| Compound | Symmetry | System | Theory | Remark | Result |
|---|---|---|---|---|---|
| MgZnSnGeN4 | Pc, #7 | (230) surface plane | r2SCAN | may be polar | surface formation energy 1.90 J m⁻² |
| La4Pd2ThTe8 | P21 | - | HSE06 | - | calculated min. direct gap 1.47 eV |
| Th3Ni3As4 | I-43d, #220 | - | r2SCAN+rVV10 | - | shear modulus 75 GPa; elastic modulus (E) 189 GPa |
| CsCuHfTe3 | Cmcm, #63 | (001) surface plane | r2SCAN+rVV10 | - | surface formation energy 0.40 J m⁻² |
| Hf4SiN2 | Cmcm, #63 | (130) surface plane | r2SCAN | - | H adsorption energy (r2SCAN) -1.41 eV |
| BaMg3Ga2Ge2O10Cl2 | C2 | - | HSE06 | - | V/N 14.0 Å³ per atom |
| PtCuBe2 | P2_1, #4 | H at an interstitial site (H_i) | r2SCAN | - | change in total magnetic moment of the cell on adding one H atom 0.00 μ_B |
| GaReO4 | C2/m | - | HSE06 | - | ΔEf -1.66 eV atom⁻¹ |
| YPd2Si | Pnma, #62 | - | r2SCAN | - | compression modulus 136 GPa |
| ScZr2Ni2 | R-3, #148 | (0001) surface plane, NSP calculation | r2SCAN | - | work function Φ 3.65 eV |
| K3AlO3 | C2/m | - | r2SCAN | - | compression modulus 46 GPa |
| Na5Nb8O16 | P-3m1, #164 | - | r2SCAN | - | ΔEf -2.50 eV atom⁻¹ |